EuAl2Ga2 (space group I4/mmm) by r²SCAN (remark: doubtful: it includes the strain energy of another functional's geometry) -> enthalpy of mixing ΔH_mix from the I4/mmm end members EuGa4 and EuAl4 -77.44 meV/atom